Simulation summary

When the magnesium chromium oxide Mg3CrO6 (space group R3) is calculated with MACE-MPA-0 (machine-learned potential), the shear modulus (Hill average) is 46.73 GPa, the Young's modulus (Hill average) is 124.3 GPa, the elastic constant C11 is 201.0 GPa, the elastic constant C12 is 100.0 GPa, the elastic constant C13 is 73.68 GPa and the elastic constant C33 is 201.9 GPa. We ran MACE-MPA-0 (machine-learned potential) on Co3Pt2Pd2Ni (space group P-4m2) and found that its formation energy is 0.0 eV per atom. We ran r2SCAN+D3(BJ) on the Lu-Ga-Sn compound LuGaSn2 (space group P4/nmm) and found that its density of states within about 0.2 eV of the Fermi level is 0.361 states/eV per atom. We ran r2SCAN-L on Zr3PtNiAgAl3 (space group P-62c) (remark: doubtful: it includes the strain energy of another functional's geometry) and found that its formation energy is -0.6 eV per atom. When ordered Sr0.5Ca0.5MgZnGe2 (space group C222) is calculated with r²SCAN, the computed band gap is 0.0 eV. When W5Mo3 (space group P4/mmm) is calculated with EAM (force field), the volume is 16 Å³ per atom. We ran rev-vdW-DF2 on ordered Hg0.4Zn0.6Te (space group I-4m2) and found that its volume is 32 Å³ per atom. We ran vdW-DF3-opt2 on the Mg-Pt-Ni-In compound MgPtNiIn (space group F-43m) (under uniaxial strain of +2% in the [111] direction, other dimensions fixed) and found that its density of states within about 0.2 eV of the Fermi level is 0.517 states/eV per atom, its mean Fermi velocity is 6.678 10⁵ m/s, its energy relative to the unstrained cell is 3.767 meV/atom and its uniaxial stress, positive in tension is 4.004 GPa. When the Ta-Fe-Ir-Ni compound TaFeIrNi (space group Pmmm) is calculated with HSE06, the computed band gap is 0.0 eV. When TlFeF6 (space group R-3) is calculated with PBEsol+SOC, the net magnetic moment is 0.6 μB per atom. When Fe9Co2Ni (space group P4/mmm) is calculated with r²SCAN, the lowest optical phonon at the zone centre (negative if imaginary) is 148.1 cm⁻¹. When Sc4C2SbAs (space group P-6m2) is calculated with r²SCAN, the formation energy is -1.0 eV per atom.